Simulation summary

| compound | space group | functional | electron effective mass [m_e] |
|---|---|---|---|
| cubic Na₃LiO₂ | Pn3̄m, No. 224 | DFT (PBEsol) | 0.37 |